Calculated properties

r-BN (space group R3m), -1% uniaxial strain along [11-20]; GFN1-xTB (tight binding); strain energy per atom 2.264 meV per atom; uniaxial stress (tension positive) -7.865 GPa
ordered Mg0.5Cd0.25Zn0.25Te (space group Pmm2), shear strain of +3.38% between the [010] and [100] directions; DFT-r2SCAN; strain energy per atom 1.108 meV per atom; shear stress component 0.321 GPa
zincblende gallium arsenide, +1% biaxial strain parallel to (110); GFN1-xTB (tight binding); strain energy per atom 1.666 meV per atom; average of the two in-plane principal stresses (tension taken as positive) 1.093 GPa
LaCuSnS3 (space group P21/m), +2% (001) biaxial strain, out-of-plane dimension fixed; CHGNet 0.3.0 (machine-learned potential); strain energy per atom 3.608 meV per atom; average of the two in-plane principal stresses (tension taken as positive) 1.126 GPa
Si4GeSn3 (space group R3m), -2% biaxial strain in the (0001) plane; PET-OMAD-S (machine-learned potential); strain energy per atom 6.631 meV per atom; average of the two in-plane principal stresses (tension taken as positive) -2.159 GPa
MnNi5 (space group Cmmm), shear strain of +1.12% between the [100] and [010] directions; MACE-MPA-0 (machine-learned potential); strain energy per atom 0.536 meV per atom; shear stress component 1.362 GPa
Ba2LaNbO6 (space group I4/m), ε = +1.6% along [100], all other strain components zero; PET-OMAD-S (machine-learned potential); strain energy per atom 1.694 meV per atom; uniaxial stress (tension positive) 2.128 GPa
Mg6SO3Se2 (space group P1), +2% biaxial strain parallel to (100); SevenNet-0 (machine-learned potential); strain energy per atom 5.497 meV per atom; average of the two in-plane principal stresses (tension taken as positive) 2.402 GPa
NaLiAg2HfS4 (space group P-42m), +2% (001) biaxial strain, out-of-plane dimension fixed; PET-OMat-S (machine-learned potential); strain energy per atom 4.480 meV per atom; average of the two in-plane principal stresses (tension taken as positive) 1.370 GPa
Al2S3 (space group C2/m), -2% biaxial strain in the (001) plane; rVV10; strain energy per atom 7.120 meV per atom; average of the two in-plane principal stresses (tension taken as positive) -2.590 GPa
LiTlCl2 (space group Cmcm), -3% biaxial strain in the (010) plane; DFT-PBEsol; strain energy per atom 3.854 meV per atom; average of the two in-plane principal stresses (tension taken as positive) -0.858 GPa
digallium pentatelluride (space group I4/m), shear strain of +2.4% between the [001] and [110] directions; DFT (LDA); strain energy per atom 1.005 meV per atom; shear stress component 0.450 GPa
Zn2HfO4 (space group C2/m), +1% (010) biaxial strain, out-of-plane dimension fixed; DFT-PBEsol; strain energy per atom 2.431 meV per atom; average of the two in-plane principal stresses (tension taken as positive) 3.052 GPa
PoCl (space group C2/m), +2.25% (001) biaxial strain, out-of-plane dimension fixed; DFT (LDA) (remark: doubtful: it relaxed to a cell whose proportions differ from the given one's by over 8%); strain energy per atom 6.769 meV per atom; average of the two in-plane principal stresses (tension taken as positive) 1.571 GPa
wurtzite zinc sulfide (space group P63mc), -1.6% uniaxial deformation along [11-20]; Stillinger-Weber (force field); strain energy per atom 1.175 meV per atom; uniaxial stress (tension positive) -1.220 GPa
Cd3Zn4Se7 (space group R3m), +2% biaxial strain parallel to (0001); MACE-MPA-0+D3(BJ) (machine-learned potential); strain energy per atom 5.849 meV per atom; average of the two in-plane principal stresses (tension taken as positive) 1.807 GPa
Ga3BP4 (space group R3m), ε = +2% along [0001], all other strain components zero; DFT-PBEsol; strain energy per atom 4.789 meV per atom; uniaxial stress (tension positive) 4.218 GPa
Mg2In2O5 (space group R3m), +3% uniaxial deformation along [0001]; PET-MAD-S 1.6 (machine-learned potential); strain energy per atom 6.287 meV per atom; uniaxial stress (tension positive) 5.225 GPa
hafnon (hafnium silicate), shear strain of +3% between the [110] and [001] directions; DFT-PBEsol; strain energy per atom 3.351 meV per atom; shear stress component 3.369 GPa
InBPSb (space group R3m), -1% uniaxial strain along [0001]; vdW-DF3-opt1; strain energy per atom 1.172 meV per atom; uniaxial stress (tension positive) -1.666 GPa
In3Ga4P6As (space group R3m), +1.5% biaxial strain parallel to (0001); DFT-r2SCAN; strain energy per atom 5.123 meV per atom; average of the two in-plane principal stresses (tension taken as positive) 2.328 GPa
KZn2BO3Cl2 (space group R32), -0.75% biaxial strain parallel to (0001); SevenNet-l3i5 (machine-learned potential); strain energy per atom 0.724 meV per atom; average of the two in-plane principal stresses (tension taken as positive) -0.713 GPa
ordered CuSn0.5Si0.5O3 (space group Pmm2), shear strain of +1.5% between the [100] and [010] directions; PET-OMat-S (machine-learned potential) (remark: not the ground state); strain energy per atom 0.209 meV per atom; shear stress component 0.316 GPa
Nb4Mn (space group I4/m), +3% (001) biaxial strain, out-of-plane dimension fixed; PET-MAD-S 1.6 (machine-learned potential); strain energy per atom 32.20 meV per atom; average of the two in-plane principal stresses (tension taken as positive) 9.774 GPa